DFT (r2SCAN) gives Pa2CuAu3 in Pmm2 an E_f of -0.26 eV atom⁻¹.
r2SCAN+rVV10 predicts that BiInHf2Ti4O16 in P2/c, No. 13 has an E_f of -2.98 eV atom⁻¹.
r2SCAN+rVV10 predicts that KNaAl2Si2Te2Se6 in P1 has a total magnetic moment per atom of 0.00 Bohr magnetons per atom.
RPBE gives the (10-12) surface of Fe2Co3Al in P-3m1, No. 164 a RPBE-calculated hydrogen adsorption energy ΔE_H* of -0.60 eV, a RPBE-calculated nitrogen adsorption energy ΔE_N* of -0.55 eV and a RPBE adsorption energy of H relative to that of N of -0.04 eV.
DFT (r2SCAN) gives Na8CdSb2O10 in P-1, No. 2 an E_f of -1.71 eV atom⁻¹.
r2SCAN+rVV10 predicts that KCa5Sb3 in P4/nmm has a site magnetic moment (max.) of 0.10 Bohr magnetons, a spontaneous magnetization of 0.00 T and an E(lowest non-FM order) − E(FM) of 12 meV per magnetic atom.
r2SCAN+rVV10 predicts that Ba3Cu2Ge2 in Immm, No. 71 has a G-modulus of 17 GPa and a tensile modulus of 44 GPa.
DFT (r2SCAN) predicts that Hf3SnO8 in P2/c has an E_f of -3.31 eV atom⁻¹.
r2SCAN+rVV10 gives Ag4PbMg13In2Te20 in P1, No. 1 a total magnetic moment per atom of 0.00 Bohr magnetons per atom.
DFT (r2SCAN) gives Pb3InRu4O14 in C2, No. 5 a site magnetic moment (max.) of 1.02 Bohr magnetons, a spontaneous magnetization of 0.00 T and an abs(P(E_F)) of 0.00 %.
In experiments on SeS (phase not stated), the density is 3.2 g/cm³. HSE06+D3 predicts that SeS in P3221 has a theoretical minimum vertical gap between the valence and conduction bands of 2.66 eV, a theoretical band gap including spin-orbit coupling of 2.23 eV, a calculated density of 3.72 g cm⁻³ and an energy above the lowest-energy combination of other phases of 54 meV/atom.
DFT (r2SCAN) predicts that Cu2InAlSe2S2 in P1, No. 1 has a volume of 21.3 Å³ per atom.